r2SCAN gives Ce11BiO24 (space group P2/m) an E_f of -3.5 eV atom⁻¹.

r2SCAN+U predicts that triclinic Mg24CrV5O30 (space group P1) has an E_f of -2.8 eV atom⁻¹.

r2SCAN predicts that triclinic Li3MgTaO5 (space group P-1) has an E_f of -2.7 eV atom⁻¹.

r2SCAN gives cubic Mg13Ti3O14 (space group Pm-3m) an E_f of -2.7 eV atom⁻¹.

r2SCAN gives rhombohedral magnesia (MgO) (space group R-3m) an E_f of -2.9 eV atom⁻¹. As measured, MgO (NaCl type, Fm-3m) has a formation enthalpy of -601.7 kJ/mol, or -3.118 eV/atom (298 K).

r2SCAN predicts that B2O3 (space group P-6) (no spin) has an E_f of -2.5 eV atom⁻¹. When B2O3 (phase not stated) is measured, the formation enthalpy is -1273.5 kJ/mol (298.15 K).

r2SCAN gives triclinic Ba2Mo2O4(OH)F7 (space group P-1) an E_f of -2.9 eV atom⁻¹.

r2SCAN+rVV10 gives monoclinic Ag3Al5S9 (space group P2_1) an E_f of -0.9 eV atom⁻¹.

HSE06+D3 gives rhombohedral dipotassium oxide (K2O) (space group R-3m) an E_f of -1.0 eV atom⁻¹. Experiment gives K2O (cubic, Fm-3m) a formation enthalpy of -363 kJ/mol.

PBEsol predicts that tetragonal YScSi (space group I4/mmm) has an E_f of -0.7 eV atom⁻¹.

r2SCANh gives Cd4Te3S (space group Pmm2) an E_f of -0.6 eV atom⁻¹.

r2SCANh gives monoclinic Ag47S24I (space group P2/m) an E_f of -0.1 eV atom⁻¹.

r2SCAN+U predicts that monoclinic MnCr3O6 (space group P2_1) has an E_f of -2.3 eV atom⁻¹.

r2SCAN gives tetragonal Cs2Hf4Sb4ON (space group P4/mmm) an E_f of -1.2 eV atom⁻¹.

SCAN predicts that monoclinic Cu10Al10Te3S17 (space group Pm) has an E_f of -0.8 eV atom⁻¹.

r2SCAN predicts that Zr3Ni2Zn (space group Fd-3m) has an E_f of -0.3 eV atom⁻¹.